Computed values

1. Sr4GeSeBr2 in P2/m, #10: HSE06 strong optical absorption onset E_onset at 10 μm⁻¹ 1.600 eV, spectral reflectance at 589 nm 22.87 %, refractive index n (λ = 589 nm) 2.593, k at 589 nm 0.734, refractive index n (λ = 193 nm) 1.822, k at 193 nm 0.932
2. roquesite (CuInS2), uniaxially strained by +3% along [100]: r2SCAN strong optical absorption onset E_onset at 10 μm⁻¹ 1.926 eV, spectral reflectance at 589 nm 29.69 %, refractive index n (λ = 589 nm) 3.171, k at 589 nm 0.802, refractive index n (λ = 193 nm) 2.304, k at 193 nm 1.810; vs measured: unstrained CuInS2 (chalcopyrite, I-42d): refractive index = 2.6
3. HgTe in P3221: HSE06 strong optical absorption onset E_onset at 10 μm⁻¹ 2.380 eV, spectral reflectance at 589 nm 35.46 %, refractive index n (λ = 589 nm) 3.939, k at 589 nm 0.143, refractive index n (λ = 193 nm) 1.073, k at 193 nm 1.660; vs measured: HgTe (F-43m): refractive index = 3.7
4. Zn2Hg2SSe3 in P-421m: B3PW91 strong optical absorption onset E_onset at 10 μm⁻¹ 2.133 eV, spectral reflectance at 589 nm 24.82 %, refractive index n (λ = 589 nm) 2.902, k at 589 nm 0.463, refractive index n (λ = 193 nm) 2.684, k at 193 nm 1.424
5. Pb2ScNbO6 in C2/m, #12: HSE06 strong optical absorption onset E_onset at 10 μm⁻¹ 4.404 eV, spectral reflectance at 589 nm 17.21 %, refractive index n (λ = 589 nm) 2.418, k at 589 nm 0.000, refractive index n (λ = 193 nm) 2.500, k at 193 nm 1.688
6. MgZnGa2Al2O8 in Imm2, #44, ε_biax = -1.5% in the (001) plane: r2SCAN+D4 strong optical absorption onset E_onset at 10 μm⁻¹ 5.532 eV, spectral reflectance at 589 nm 8.370 %, refractive index n (λ = 589 nm) 1.814, k at 589 nm 0.000, refractive index n (λ = 193 nm) 2.035, k at 193 nm 0.250
7. AuCuBi2O2S2 in P-4m2, #115: evGW0@r2SCAN strong optical absorption onset E_onset at 10 μm⁻¹ 1.874 eV, spectral reflectance at 589 nm 34.85 %, refractive index n (λ = 589 nm) 3.735, k at 589 nm 0.714, refractive index n (λ = 193 nm) 2.290, k at 193 nm 2.151
8. KBiSn2O6 in R3, #146: PBEsol strong optical absorption onset E_onset at 10 μm⁻¹ 3.034 eV, spectral reflectance at 589 nm 18.59 %, refractive index n (λ = 589 nm) 2.516, k at 589 nm 0.000, refractive index n (λ = 193 nm) 2.127, k at 193 nm 1.360
9. Ga4AlP5 in I-4m2, #119, at 6 gigapascals: TASK strong optical absorption onset E_onset at 10 μm⁻¹ 3.975 eV, spectral reflectance at 589 nm 24.19 %, refractive index n (λ = 589 nm) 2.936, k at 589 nm 0.000, k at 193 nm 3.077
10. MgHfSi2O7 in C2, #5: r2SCAN strong optical absorption onset E_onset at 10 μm⁻¹ 6.497 eV, spectral reflectance at 589 nm 7.568 %, refractive index n (λ = 589 nm) 1.759, k at 589 nm 0.000, refractive index n (λ = 193 nm) 2.284, k at 193 nm 0.104
11. SbInO3 in Cm, #8: r2SCAN strong optical absorption onset E_onset at 10 μm⁻¹ 4.227 eV, spectral reflectance at 589 nm 12.91 %, refractive index n (λ = 589 nm) 2.122, k at 589 nm 0.000, refractive index n (λ = 193 nm) 1.946, k at 193 nm 1.054
12. CdBe7S5Se3 in P3m1: PBEsol strong optical absorption onset E_onset at 10 μm⁻¹ 4.195 eV, spectral reflectance at 589 nm 20.58 %, refractive index n (λ = 589 nm) 2.660, k at 589 nm 0.049, refractive index n (λ = 193 nm) 3.318, k at 193 nm 2.577
13. Be8CoIrAl2 in P-4m2: TASK strong optical absorption onset E_onset at 10 μm⁻¹ 1.190 eV, spectral reflectance at 589 nm 45.25 %, refractive index n (λ = 589 nm) 4.579, k at 589 nm 1.526, refractive index n (λ = 193 nm) 2.167, k at 193 nm 2.542
14. PbNb2O6 in Pmma, #51, at the lattice parameters of BaNb2O6: r2SCAN strong optical absorption onset E_onset at 10 μm⁻¹ 3.207 eV, spectral reflectance at 589 nm 20.22 %, refractive index n (λ = 589 nm) 2.634, k at 589 nm 0.000, refractive index n (λ = 193 nm) 1.583, k at 193 nm 1.529; vs measured: unstrained PbNb2O6 (changbaiite, R3m): refractive index = 2.476 (at 589 nm, along c)
15. LiAlW2O8 in P-3m1: HSE06 strong optical absorption onset E_onset at 10 μm⁻¹ 6.372 eV, spectral reflectance at 589 nm 9.195 %, refractive index n (λ = 589 nm) 1.870, k at 589 nm 0.000, refractive index n (λ = 193 nm) 2.925, k at 193 nm 0.221
16. MoBiF6 in R-3, #148: r2SCAN50 strong optical absorption onset E_onset at 10 μm⁻¹ 7.884 eV, spectral reflectance at 589 nm 4.047 %, refractive index n (λ = 589 nm) 1.504, k at 589 nm 0.000, refractive index n (λ = 193 nm) 1.607, k at 193 nm 0.000
17. SrCa2TeN4 in Pmn21: PBEsol strong optical absorption onset E_onset at 10 μm⁻¹ 3.027 eV, spectral reflectance at 589 nm 20.11 %, k at 589 nm 0.021, refractive index n (λ = 193 nm) 2.063, k at 193 nm 1.526
18. PbTe in P6_3/mmc, #194, uniaxially strained by -1% along [0001]: r2SCAN strong optical absorption onset E_onset at 10 μm⁻¹ 1.756 eV, spectral reflectance at 589 nm 58.54 %, refractive index n (λ = 589 nm) 6.349, k at 589 nm 2.692, refractive index n (λ = 193 nm) 0.585, k at 193 nm 2.009; vs measured: unstrained PbTe (Fm-3m): refractive index = 5.48 (at 18520 nm)
19. CsKCu2C4 in P4/mmm, on the lattice of KRbCu2C4: r2SCAN strong optical absorption onset E_onset at 10 μm⁻¹ 2.307 eV, spectral reflectance at 589 nm 17.27 %, refractive index n (λ = 589 nm) 2.351, k at 589 nm 0.372, refractive index n (λ = 193 nm) 1.572, k at 193 nm 0.312
20. Ag2AsOF5 in Imm2, #44, +2% (001) biaxial strain, out-of-plane dimension fixed: PBEsol strong optical absorption onset E_onset at 10 μm⁻¹ 4.947 eV, spectral reflectance at 589 nm 6.671 %, refractive index n (λ = 589 nm) 1.693, k at 589 nm 0.062, refractive index n (λ = 193 nm) 1.762, k at 193 nm 0.463
21. thortveitite-type Mg2As2O7, ε = +2% along [010], all other strain components zero: HSE06 strong optical absorption onset E_onset at 10 μm⁻¹ 6.463 eV, spectral reflectance at 589 nm 6.704 %, refractive index n (λ = 589 nm) 1.699, k at 589 nm 0.000, refractive index n (λ = 193 nm) 2.033, k at 193 nm 0.143
22. NaAs4N3O6 in P6/mmm, #191: r2SCAN+D3(BJ) strong optical absorption onset E_onset at 10 μm⁻¹ 4.257 eV, spectral reflectance at 589 nm 11.35 %, refractive index n (λ = 589 nm) 2.016, k at 589 nm 0.000, refractive index n (λ = 193 nm) 2.087, k at 193 nm 0.757
23. GaAlPAs in Pmm2, #25: GW (G₀W₀@r2SCAN) strong optical absorption onset E_onset at 10 μm⁻¹ 3.329 eV, spectral reflectance at 589 nm 27.24 %, refractive index n (λ = 589 nm) 3.183, k at 589 nm 0.001, refractive index n (λ = 193 nm) 2.093, k at 193 nm 2.950
24. TeO2H2 in P4/mmm, #123, at the lattice parameters of TeO2F2: rev-vdW-DF2 strong optical absorption onset E_onset at 10 μm⁻¹ 4.693 eV, spectral reflectance at 589 nm 7.416 %, refractive index n (λ = 589 nm) 1.743, k at 589 nm 0.080, refractive index n (λ = 193 nm) 1.743, k at 193 nm 0.651
25. SrSbAsO6 in P-31c: r2SCAN strong optical absorption onset E_onset at 10 μm⁻¹ 4.898 eV, spectral reflectance at 589 nm 9.084 %, refractive index n (λ = 589 nm) 1.863, k at 589 nm 0.000, refractive index n (λ = 193 nm) 1.878, k at 193 nm 0.549
26. LuScCu2O2Se2 in P4mm, #99, uniaxially strained by -1.5% along [110]: PBEsol strong optical absorption onset E_onset at 10 μm⁻¹ 2.045 eV, spectral reflectance at 589 nm 36.29 %, refractive index n (λ = 589 nm) 3.917, k at 589 nm 0.646, refractive index n (λ = 193 nm) 2.123, k at 193 nm 2.208
27. TiGeO4 in C2/m, #12, C2/m ordering, 25% unlike pairs: HSE06 strong optical absorption onset E_onset at 10 μm⁻¹ 4.896 eV, spectral reflectance at 589 nm 12.95 %, refractive index n (λ = 589 nm) 2.124, k at 589 nm 0.000, refractive index n (λ = 193 nm) 2.185, k at 193 nm 1.074
28. BiAsSb2S3Te3 in Pm: r2SCAN+D3(BJ) (remark: doubtful) strong optical absorption onset E_onset at 10 μm⁻¹ 1.125 eV
29. CdZrF6 in Cmme, #67: r2SCAN (remark: doubtful: two programs disagree under PBEsol) strong optical absorption onset E_onset at 10 μm⁻¹ 6.752 eV, k at 193 nm 0.047
30. La4HfZrO10 in Amm2, #38: r2SCAN strong optical absorption onset E_onset at 10 μm⁻¹ 5.236 eV, spectral reflectance at 589 nm 11.34 %, refractive index n (λ = 589 nm) 2.016, k at 589 nm 0.000, refractive index n (λ = 193 nm) 2.491, k at 193 nm 1.065
31. Zn3InAlSe6 in R3, +3% biaxial strain in the (0001) plane, other dimensions held: PBEsol strong optical absorption onset E_onset at 10 μm⁻¹ 2.654 eV, spectral reflectance at 589 nm 26.27 %, refractive index n (λ = 589 nm) 3.084, k at 589 nm 0.227, refractive index n (λ = 193 nm) 1.911, k at 193 nm 2.223
32. CdHfF6 in P4/mmm, #123, P4/mmm ordering, 67% unlike pairs: PBEsol strong optical absorption onset E_onset at 10 μm⁻¹ 6.342 eV, spectral reflectance at 589 nm 3.368 %, refractive index n (λ = 589 nm) 1.450, k at 589 nm 0.000, refractive index n (λ = 193 nm) 1.812, k at 193 nm 0.189